DFT results

At the MACE-MPA-0 (machine-learned potential) level, In4Ga2AlAs7 [C2, #5] (under biaxial strain of +1.6% in the (001) plane) shows a total energy per atom referenced to zero strain of 3.577 meV atom⁻¹ and a half-trace of the in-plane stress tensor (compression negative) of 1.315 GPa.